Calculated properties

Zr8Si (zirconium silicide) (I4/mmm, #139) by HSE06 → electronic density of states near the Fermi level (within about 0.4 eV) 0.840 states/eV per atom
GeSi4C2 (Cm, #8), neutral Si-site vacancy (V_Si) (site 1 of 8), calculated in a cell of 42 atoms by r²SCAN → electronic density of states near the Fermi level (within about 0.4 eV) 0.153 states/eV per atom
A15 Mo3Si, Hf dopant on a Mo site (Hf_Mo), 16.7% Hf doping by HSE06 → electronic density of states near the Fermi level (within about 0.4 eV) 0.365 states/eV per atom
Pd5Au2Ag intermetallic (Pbam, #55) by PBEsol → electronic density of states near the Fermi level (within about 0.4 eV) 1.126 states/eV per atom
Mg3Au12In intermetallic (P4/mmm, #123), neutral Au-site vacancy (V_Au) (site 5 of 5), calculated in a cell of 32 atoms by vdW-DF2 → electronic density of states near the Fermi level (within about 0.4 eV) 0.302 states/eV per atom
Mn2YPN (Cmcm, #63), La dopant on an Y site (La_Y), substituted fraction x = 1/6 by r²SCAN (remark: doubtful: it relaxed to a cell whose proportions differ from the given one's by over 8%) → electronic density of states near the Fermi level (within about 0.4 eV) 0.454 states/eV per atom, spin polarization near the Fermi level 8.91 %, total spin moment per cell 31.67 μB, highest spin moment of any atom 2.510 μB
Ba2Sr3In5Sn intermetallic (P-6m2, #187), neutral Sn-on-In antisite defect (Sn_In) (10-fold site), calculated in a cell of 33 atoms by HSE06 → electronic density of states near the Fermi level (within about 0.4 eV) 0.306 states/eV per atom
Al4In2N3P3 (Cm, #8), Se dopant on a P site (Se_P) (next to 2 Al and 2 In), 8.33% Se doping by HSE06 → electronic density of states near the Fermi level (within about 0.4 eV) 0.052 states/eV per atom
Hf3Zr3AlBi2 intermetallic (P-62m, #189) by PBEsol → electronic density of states near the Fermi level (within about 0.4 eV) 0.438 states/eV per atom
Sr3CaZn4 (P4/mmm), Hf substituting for Ca, 1 in 4 by BEEF-vdW → electronic density of states near the Fermi level (within about 0.4 eV) 0.708 states/eV per atom
Sc2Pd4ZnIn intermetallic (R-3m, #166), Sn dopant on an In site (Sn_In), substituted fraction x = 1/4 by HSE06 → electronic density of states near the Fermi level (within about 0.4 eV) 0.390 states/eV per atom
Ba2Rh (P42/mnm), neutral O interstitial, 24-atom cell by r²SCAN → electronic density of states near the Fermi level (within about 0.4 eV) 0.658 states/eV per atom